First-principles data

According to DFT-LDA, the (100) face of ferroelectric orthorhombic hafnium oxide (10.6 Å thick film) (remark: doubtful: it includes the strain energy of another functional's geometry) has a surface energy of 1.99 J/m^2.
At the DFT (PBE) level, the (11-20) face of trigonal SrAl2Si2 (space group P-3m1, no. 164) (6.3 Å thick film) (remark: doubtful: it includes the strain energy of another functional's geometry) shows a surface energy of 0.91 J/m^2.
At the AM05 level, the (100) face of tetragonal SnGeO4 (space group I-4m2, no. 119) (5.8 Å thick film) (remark: doubtful: it includes the strain energy of another functional's geometry) shows a surface energy of 0.78 J/m^2.
At the EAM (force field) level, the (001) face of monoclinic Pd3Ni (space group C2/c, no. 15) (4.4 Å thick film) shows a surface energy of 1.53 J/m^2.
In the lab, HfC (phase not stated) shows a mean surface energy of 1.825 J/m² (1773 K, multiphase equilibrium). According to PET-OMAD-S (machine-learned potential), the (11-20) surface of HfC (space group P63mc) (9.4 Å film) has a surface energy of 2.01 J/m^2.
According to DFT (PBE), the (010) face of orthorhombic TiTaAl4 (space group Amm2, no. 38) (3.9 Å thick film) (remark: doubtful: it includes the strain energy of another functional's geometry) has a surface energy of 1.78 J/m^2.
According to SevenNet-l3i5 (machine-learned potential), the (001) surface of LaMnSi2 (space group Cmcm) (4.0 Å film) has a surface energy of 1.36 J/m^2.
According to DFT-LDA, the (101) surface of L10 NiCu (space group P4/mmm) (8.0 Å film) has a surface energy of 2.13 J/m^2.
According to DFT (PBEsol), the (001) face of tetragonal niobium disulfide (space group I41/amd, no. 141) (11.9 Å thick film) has a surface energy of 0.61 J/m^2.
According to DFT (PBE), the (100) surface of Nb2CN (space group C2/m) (20.0 Å film) has a surface energy of 1.31 J/m^2.
According to PW91, the (11-20) face of trigonal Mg2SSe (space group P3m1, no. 156) (10.4 Å thick film) (remark: doubtful: it includes the strain energy of another functional's geometry) has a surface energy of 0.46 J/m^2.
At the PET-OMat-S (machine-learned potential) level, the (111) face of L12 Ni3Mn (8.1 Å thick film) shows a surface energy of 2.06 J/m^2.
According to RPBE, the (110) face of cubic VPtSi (space group F-43m, no. 216) (8.2 Å thick film) (remark: doubtful: it includes the strain energy of another functional's geometry) has a surface energy of 1.59 J/m^2.
At the DFT (PBE) level, the (010) face of orthorhombic TiAl2 (space group Cmmm, no. 65) (6.0 Å thick film) (remark: doubtful: it includes the strain energy of another functional's geometry) shows a surface energy of 1.55 J/m^2.
According to DFT (PBEsol), the (11-20) surface of Cd2Zn3S3Se2 (space group R3m) (3.9 Å film) (remark: doubtful: it includes the strain energy of another functional's geometry) has a surface energy of 0.30 J/m^2.
According to PBE+rVV10L, the (0001) face of hexagonal Hf3Sb (space group P63/mmc, no. 194) (10.3 Å thick film) (remark: doubtful: it includes the strain energy of another functional's geometry) has a surface energy of 1.36 J/m^2.